formula	case	theory	remark	result
perovskite-phase SrHfO3 with 2 yttrium substituted for hafnium and 1 oxygen vacancy for every 8 formula units	lowest-energy configuration found, zero stress, space group Pm, pseudocubic axes with a ≤ b ≤ c	r2SCAN+rVV10	not checked against measurements	lattice parameter a 4.086 angstrom; b 4.122 angstrom; cell parameter along the c axis 4.131 angstrom; V/Z 69.57 Å³; average bond angle at the anions bridging octahedra 155.3 °; max(abs(α − 90°), abs(β − 90°), abs(γ − 90°)) 0.5 °
Ce-substituted rutile TiO2 (4 Ce_Ti per 8-f.u. cell)	single SQS, zero stress, space group P1, ideal rutile axes with a ≤ b	DFT (PBEsol)	not checked against measurements; the rutile cell is partly reconstructed	lattice parameter a 4.813 angstrom; b 4.827 angstrom; cell parameter along the c axis 3.341 angstrom; V/Z 38.56 Å³; max(abs(α − 90°), abs(β − 90°), abs(γ − 90°)) 6.3 °
Nd-substituted polar orthorhombic Hf0.5Zr0.5O2 with Nd on 12.5% of cation sites and 3.12% of the O sites vacant to compensate it	stress-free, Hf14Zr14Nd4O62 SQS supercell, one configuration	DFT (PBEsol)	not checked against measurements	lattice parameter a 5.274 angstrom; lattice parameter b 5.093 angstrom; unit-cell edge c 5.145 angstrom
rutile TiO2 with 2 Al for Ti and 1 O vacancy in 16 formula units	lowest arrangement found, (100) film clamped to the lattice of RuO2, space group P1, the ideal rutile cell's axes	DFT-LDA	not checked against measurements; the rutile cell can't hold a distortion that may lower it	lattice parameter a 4.469 angstrom; b 4.430 angstrom; cell parameter along the c axis 3.077 angstrom; V/Z 30.46 Å³; max(abs(α − 90°), abs(β − 90°), abs(γ − 90°)) 0.9 °
NaCl-type ZnO with Cd substituting 4.17% of the cations	stress-free, Zn46Cd2O48 SQS supercell, one configuration	DFT (PBEsol)	not checked against measurements	lattice parameter a 4.285 angstrom
Mg+Nb co-substituted GaN in the zinc blende structure (cation site fractions: Mg 8.33%, Nb 4.17%)	stress-free, Ga42Mg4Nb2N48 SQS supercell, one configuration	DFT (r2SCAN)	not checked against measurements	lattice parameter a 4.532 angstrom
Y-substituted polar orthorhombic ZrO2 with Y on 18.8% of cation sites and 4.69% of the O sites vacant to compensate it	stress-free, Zr26Y6O61 SQS supercell, one configuration	DFT (PBEsol)	the polar phase is strongly distorted; a more distorted form of the stress-free polar phase is lower	lattice parameter a 5.225 angstrom; lattice parameter b 5.115 angstrom; unit-cell edge c 5.150 angstrom
Gd/F co-substituted polar orthorhombic HfO2, Gd at 3.12% of the cation sublattice and F at 1.56% of the anion sublattice	stress-free, Hf31GdO63F SQS supercell, one configuration	DFT-LDA	not checked against measurements	lattice parameter a 5.192 angstrom; lattice parameter b 4.990 angstrom; unit-cell edge c 5.013 angstrom
polar orthorhombic (Pca21) HfO2 with Be on 3.12% of the cation sites and compensating vacancies on 1.56% of the O sites	(001) film at +2% biaxial strain, one quasi-random Hf31BeO63 cell	r2SCAN+rVV10	not checked against measurements	lattice parameter a 5.336 angstrom; lattice parameter b 5.133 angstrom; unit-cell edge c 4.977 angstrom
Ca-substituted polar orthorhombic ZrO2 with Ca on 6.25% of cation sites and 3.12% of the O sites vacant to compensate it	stress-free, Zr30Ca2O62 SQS supercell, one configuration	DFT (PBEsol)	not checked against measurements; the polar phase is strongly distorted	lattice parameter a 5.206 angstrom; lattice parameter b 5.079 angstrom; unit-cell edge c 5.121 angstrom
layered Y-doped Pca2₁ HfO2, Y on 6.25% of cation sites filling adjacent cation planes ⊥ b in turn, with compensating vacancies on 1.56% of O sites	no applied stress or strain, modeled with a Hf30Y2O63 cell	DFT-LDA	-	lattice parameter a 5.196 angstrom; lattice parameter b 4.992 angstrom; unit-cell edge c 5.022 angstrom
wz-AlN:Sc (16.7 at.% of cations) with Sc in unbroken [0001] columns	no applied stress or strain, modeled with an Al40Sc8N48 cell	DFT (r2SCAN)	-	lattice parameter a 3.184 angstrom; unit-cell edge c 5.000 angstrom
wurtzite GaN with La on 8.33% of the cation sites	(0001) film at -3% biaxial strain, one quasi-random Ga44La4N48 cell	DFT (r2SCAN)	not checked against measurements	lattice parameter a 3.159 angstrom; unit-cell edge c 5.360 angstrom
layered hexagonal GaN alloyed with Gd (8.33% of the cation sublattice), flat layers imposed	in-plane lattice fixed to that of wurtzite (0001) at -2% biaxial strain, one Ga44Gd4N48 special quasirandom structure	r2SCAN+rVV10	not checked against measurements	lattice parameter a 3.170 angstrom; unit-cell edge c 5.650 angstrom
zinc blende ZnO doped with 16.7% Sr on the cation sites	stress-free, Zn40Sr8O48 SQS supercell, one configuration	DFT-LDA	not checked against measurements	lattice parameter a 4.622 angstrom
Mg and Zr co-doped wurtzite GaN (16.7% and 16.7% of cation sites, respectively)	stress-free, Ga32Mg8Zr8N48 SQS supercell, one configuration	DFT (r2SCAN)	not checked against measurements	lattice parameter a 3.293 angstrom; unit-cell edge c 5.225 angstrom